1. CaLaSe2 (space group I41/amd), (001) surface, 17.8 Å film: DFT (r2SCAN) average nearest-neighbour interatomic distance 2.947 Å, film thickness (nucleus to nucleus) 15.36 Å, separation of the closest pair of atoms 2.831 Å
2. (0001)-oriented Ni3Cu2Al surface (space group P-3m1, trigonal), thickness t = 12.3 Å: DFT (r2SCAN) E_surf 2.1 J/m2
3. Zr2Sn2S7Se (space group Pm), sheet, 2 layers: HSE12 calculated E_g^dir 1.371 eV
4. TiTa5C3 (space group R3, rhombohedral): hybrid DFT (HSE06) near-Fermi-level density of states (DOS, window half-width ≈ 0.4 eV) 0.298 states/eV per atom
5. ordered Ta0.75Nb0.25P (space group Imm2, orthorhombic), neutral Nb-site vacancy, 32-atom host supercell: DFT (PBEsol) near-Fermi-level density of states (DOS, window half-width ≈ 0.4 eV) 0.374 states/eV per atom
6. (0001)-oriented Fe3Si surface (space group P6_3/mmc, hexagonal), thickness t = 6.1 Å: vdW-DF-C09 (remark: doubtful: it includes the strain energy of another functional's geometry) E_surf 2.5 J/m2
7. Au5Ag4Zn4 (space group P-1, triclinic), neutral Ag-site vacancy, pure-element reservoirs, 26-atom supercell: DFT (LDA) (remark: doubtful: it includes the strain energy of another functional's geometry) E_form 1.4 eV
8. Ba6NO3F2 (space group C2/m, monoclinic): DFT (PBEsol) near-Fermi-level density of states (DOS, window half-width ≈ 0.4 eV) 0.189 states/eV per atom
9. ordered W0.25Mo0.75Se2 (space group Imm2, orthorhombic), neutral W-on-Mo antisite defect (site 2 of 2), pure-element reservoirs, 24-atom supercell: optB88-vdW (remark: doubtful: it includes the strain energy of another functional's geometry) E_form 0.4 eV
10. CsScS2 (space group R-3m, rhombohedral), Pb on the Sc site, 1 out of 7: TM calculated largest E_g near the Fermi energy 1.276 eV, calculated electronic gap between occupied and empty levels 0.089 eV
11. CoNiZnGe (space group F-43m, cubic), neutral Zn-site vacancy, 32-atom host supercell: DFT (PBEsol) (remark: doubtful) total spin magnetic moment of the cell 5.739 μ_B
12. SrCaSnO4 (space group Cmcm): hybrid DFT (HSE06) mass per unit volume 5.152 g/cm³, average nearest-neighbour interatomic distance 2.104 Å, a 5.704 Å, length of lattice vector b 12.30 Å, c lattice constant 5.704 Å, average distance from Sr to the nearest atom 2.335 Å
13. CaMg2Zn9 (space group C2/m): BEEF-vdW near-Fermi-level density of states (DOS, window half-width ≈ 0.4 eV) 0.283 states/eV per atom
14. ordered Ba0.5Ca0.5GaSi (space group P6_3/mmc, hexagonal), neutral Ba-site vacancy, pure-element reservoirs, 36-atom supercell: DFT (r2SCAN) E_form 2.5 eV
15. tetragonal ZrO2, Gd on the Zr site, 1 out of 8: PBEsol+SOC total spin magnetic moment of the cell 5.959 μ_B, highest spin moment of any atom 6.612 μ_B, magnitude of the largest atomic orbital magnetic moment 0.027 μ_B
16. (0 1 0)-oriented KTlCdSnTe4 surface (space group I222, orthorhombic), thickness t = 4.2 Å: hybrid DFT (HSE06) CBM depth below vacuum 4.2 eV
17. (0001)-oriented IrAl3 surface (space group P6_3/mmc, hexagonal), thickness t = 11.6 Å: DFT (PBEsol) near-Fermi-level density of states (DOS, window half-width ≈ 0.2 eV) 0.515 states/eV per atom
18. Sc4Rh7Ge6 (space group Im-3m), Si substituting for Ge, 1 in 12: DFT (r2SCAN) a 8.113 Å, average of the 5 shortest interatomic distances from the doping site 2.465 Å, change in average atomic volume -0.358 %
19. SrPb2Ti3O9 (space group Pm), Nb substituting for Ti (site 2 of 3), 1 in 6: hybrid DFT (HSE06) (remark: doubtful: it includes the strain energy of another functional's geometry) substitution energy E_sub 1.9 eV
20. YB4 (space group P4/mbm): HSE12s calculated bandgap energy 0.0 eV [lab value: band gap 0 eV (tetragonal, a metal, no gap)]
21. In4HgSe3 (space group Pmn2_1, orthorhombic), neutral Hg-on-In antisite defect (site 1 of 3), pure-element reservoirs, 32-atom supercell: DFT (PBEsol) E_form 0.6 eV
22. NbMo2Se4Te2, Cr on the Mo site (next to 6 Se) in a sheet, 1 out of 6: DFT (LDA) (remark: doubtful: the cells may differ in a second way, such as a distortion that only some of them made, so their differences needn't come from the stated change) near-Fermi-level density of states (DOS, window half-width ≈ 0.4 eV) 0.551 states/eV per atom
23. Ca2Pt4Al3Si (space group P-4m2), Sn substituting for Al (5-fold site), 1 in 12: DFT (PBEsol) substitution energy E_sub 0.8 eV
24. (0001)-oriented Bi2S3 surface (space group R-3c, rhombohedral), thickness t = 9.3 Å: HSE12 calculated bandgap energy 2.0 eV [lab value: bulk Bi2S3 (orthorhombic, Pnma): band gap 1.25 eV]
25. Ba3SrPt (space group R-3m), Eu substituting for Sr, 1 in 7: DFT (r2SCAN) (remark: doubtful: differences from other cells or methods may come from unequal k-meshes, smearings or other settings) highest spin moment of any atom 6.721 μ_B
26. MgPb7Se8 (space group C2/m, monoclinic): DFT (r2SCAN) hole conductivity effective mass (directional harmonic mean) 0.247 m_e
27. V7Rh (space group Im-3m, cubic), Ir on the Rh site, 1 out of 4: hybrid DFT (HSE06) (remark: doubtful: it includes the strain energy of another functional's geometry) substitution energy E_sub -0.8 eV
28. MgV3O4F4 (space group Pm, monoclinic), neutral O-site vacancy (site 3 of 4), 24-atom host supercell: DFT (r2SCAN) average nearest-neighbor outward relaxation at the defect site 0.119 Å, largest displacement of a host atom 0.129 Å
29. CoSn, (10-10) surface slab, about 10 Å thick, with lead in place of the outermost tin: hybrid DFT (HSE06) calculated bandgap energy 0.0 eV
30. (1 1 0)-oriented WPd5Cu4 surface (space group P4/mmm, tetragonal), thickness t = 7.9 Å: SG4 work function φ 4.8 eV
31. MoCrC (space group P3m1, trigonal), neutral Cr-on-Mo antisite defect, 27-atom host supercell: DFT (r2SCAN) near-Fermi-level density of states (DOS, window half-width ≈ 0.4 eV) 0.716 states/eV per atom
32. ordered Sn0.8Ge0.2S0.8Se1.2 (space group P3m1, trigonal), In on the Sn site (site 2 of 4), 1 out of 12: LAK (remark: doubtful: it includes the strain energy of another functional's geometry) substitution energy E_sub 0.3 eV